Simulation summary

| Compound | Case | Functional | Remark | Relative energy of OH beside two trapped electrons with respect to the hydride (q = -1) [eV] |
|---|---|---|---|---|
| interstitial H in amorphous In-Sn oxide (In:Sn = 9:1) | mean over sites | DD-PBE0 | a learned potential made the glass; not checked against measurements; some of its traps are shallow in r2SCAN, and may ionise in a larger cell | -0.23 |
| interstitial H in amorphous In-Y oxide (In:Y = 5:1) | mean over sites | DFT (r2SCAN) | a learned potential made the glass; not checked against measurements; some of its traps are shallow in r2SCAN, and may ionise in a larger cell | -0.37 |